DFT results

(001)-oriented CoSSe surface (space group P2₁3), 11.1 Å thick film by GGA-PBEsol -> work function 4.80 eV
(110)-oriented MoNb₂Zn surface (space group P4/mmm), 9.2 Å thick film by HSE -> calculated bandgap energy 0.00 eV
Zr2RuZn3 (space group R-3m) by HSE -> density of states N(E) averaged over approximately EF ± 0.4 eV 0.692 states/eV per atom
Mo₃TaW₈ (space group C2/m), neutral Ta_Mo (next to 2 Mo and 6 W), 36-site supercell, all Δμ = 0 relative to the elemental phases by PET-OMat-S (machine-learned potential) -> ΔEf -0.38 eV
BLa₂Pd₆Sn (space group C2/m), neutral La_Pd, 30-site supercell, all Δμ = 0 relative to the elemental phases by GGA-PBEsol -> ΔEf 0.24 eV
Cd₃In₂O₆ (space group R3m), Ga_In (5-fold site), substitution level 1/6 by DSH -> calculated largest gap near EF 2.120 eV, calculated E_LUMO − E_HOMO 2.120 eV
Ni5As (space group C2/m), Zn substituting for As, 1 in 6 by N12 (remark: doubtful: it includes the strain energy of another functional's geometry) -> energy of substitution 1.46 eV
Al₂C₂CrTi₃ (space group P3m1), neutral V_Ti (site 1 of 3), 32-site supercell, all Δμ = 0 relative to the elemental phases by GGA-PBEsol -> ΔEf 4.86 eV
Ag₄Cu (space group R3̄m) by EAM (force field) -> mean atomic volume 16.3 Å³ per atom
ordered Li₃PTe₁.₅Se₂.₅ (space group P1) by GGA-PBEsol -> electron effective mass m* 0.64 m0
AuRh₂Y₂ (space group P4/mbm) by HSE -> calculated bandgap energy 0.00 eV
(110)-oriented Co₄Cu surface (space group I4/m), 11.7 Å thick film by GGA-PBEsol -> density of states N(E) averaged over approximately EF ± 0.2 eV 1.007 states/eV per atom, spin polarization P close to the Fermi level -66.87 %, highest spin moment of any atom 1.939 Bohr magnetons
Ca3FeN3 (space group Cmcm), (110) surface, 12.8 Å film by r²SCAN -> valence band maximum below the vacuum level 2.76 eV
Al₄BaPt₄ (space group I4/m) by HSE -> calculated bandgap energy 0.00 eV
Ga₂LaZr₂ (space group I4/mmm) by GGA-PBEsol -> density of states N(E) averaged over approximately EF ± 0.4 eV 1.133 states/eV per atom
Y4SnTe4 (space group C2/m) by HSE -> ΔHf -1.53 eV atom⁻¹